Calculated properties

At the LDA+U level, URu2Si2 (space group I4/mmm) (remark: not the ground state) shows a net spin moment of 0.2 μB/atom.

At the HISS level, Fe<sub>2</sub>Ni<sub>3</sub>Pd<sub>4</sub> (space group C2/m, #12) shows a net spin moment of 1.2 μB/atom.

At the r²SCAN level, VNiSi<sub>3</sub> (space group P2/m, #10) (cell parameters taken from HfNiSi<sub>3</sub>) shows a net spin moment of 0.4 μB/atom.

At the MS-B86bl level, MgMnSe2 (space group P4/mmm) (at 10 GPa) (remark: not the ground state) shows a net spin moment of 1.2 μB/atom.

According to BLYP, CoNiCu<sub>9</sub>Al (space group P3m1, #156) has a net spin moment of 0.1 μB/atom.

According to r²SCAN, Mn2Co3Pt4Ni3 (space group P2/m) (+1.5% biaxial strain in the (001) plane) has a net spin moment of 1.4 μB/atom.

At the HSE03 level, CoPtAg₂Al₄ (space group P4mm, No. 99) shows a net spin moment of 0.1 μB/atom.

According to HSE, Hf<sub>2</sub>TaV<sub>3</sub>C<sub>4</sub> (space group P-3m1, #164) has a net spin moment of 0.3 μB/atom.

At the SOGGA level, La<sub>2</sub>Fe<sub>3</sub>ZnSb<sub>4</sub> (space group P-4m2, #115) shows a net spin moment of 0.2 μB/atom.

At the MS-PBEl level, V<sub>5</sub>Ge<sub>3</sub> (space group P6<sub>3</sub>/mcm, #193) (+2% uniaxial strain parallel to [1-100]) (remark: doubtful) shows a net spin moment of 0.3 μB/atom.

At the LDA level, AgCoRhF<sub>6</sub> (space group P312, #149) shows a net spin moment of 0.3 μB/atom.

According to HSE, RbCo<sub>3</sub>O<sub>6</sub> (space group C2/m, #12) (-1% (010) biaxial strain) has a net spin moment of 0.2 μB/atom.

At the r²SCAN level, Ni8PdAu3 (space group P-6m2) (remark: doubtful: two programs disagree under PBEsol) shows a net spin moment of 0.5 μB/atom.

At the r2SCAN+SOC level, NaRuO<sub>3</sub> (space group P2<sub>1</sub>/m, #11) shows a net spin moment of 0.2 μB/atom.

According to r²SCAN, CuCo<sub>2</sub>Sn<sub>2</sub> (space group Pmma, #51) (biaxially strained by +1.6% in the (100) plane, cell otherwise fixed) has a net spin moment of 0.4 μB/atom.

According to rMS-RPBEl, MnFe<sub>4</sub>Co<sub>2</sub>Ni (space group I4/mmm, #139) has a net spin moment of 2.2 μB/atom.

According to GGA-PBEsol, CrZr<sub>2</sub>NbN<sub>4</sub> (space group I-4m2, #119) (magnetic moments reversed on every other (101) plane) has a net spin moment of 0.0 μB/atom.

According to GGA-PBEsol, Mg<sub>5</sub>PrY<sub>2</sub> (space group I4/mmm, #139) (remark: doubtful) has a net spin moment of 0.3 μB/atom.

At the GGA-PBEsol level, Mn<sub>2</sub>AgAl<sub>3</sub> (space group P4/mmm, #123) shows a net spin moment of 0.7 μB/atom.

According to GGA-PBEsol, FeCo6Pt7 (space group C2/m) (+2% biaxial strain in the (001) plane) has a net spin moment of 1.2 μB/atom.

At the HSE level, PuMg2 (space group Fd-3m) shows a net spin moment of 2.2 μB/atom.

At the LDA level, C<sub>14</sub>H<sub>24</sub>N<sub>2</sub>NiO<sub>15</sub>P<sub>4</sub> (space group C2/c, #15) (-2% (001) biaxial strain) shows a net spin moment of 0.0 μB/atom.

At the GGA-PBEsol level, MnRhCl<sub>6</sub> (space group C2, #5) (magnetic ordering: UUD) shows a net spin moment of 0.2 μB/atom.

According to TM, LaVO<sub>3</sub> (space group Imma, #74) has a net spin moment of 0.0 μB/atom.